Calculated properties

HSE06 gives LuCu₄In in F-43m ((001)-plane biaxial strain: +1.2%) a calculated band gap of 0.00 eV. PBEsol gives NaLi₂BiI₆ in R3 (under biaxial strain of +3% in the (0001) plane, other dimensions fixed) a calculated band gap of 2.58 eV.